Computed values

## NiTiSi$_4$ (R$\bar{3}$m)
LDA results
N(E) within ~0.2 eV of E$_F$: 0.343 states/eV per atom

## MnP-type PdSi
RPBE results
N(E) within ~0.2 eV of E$_F$: 0.273 states/eV per atom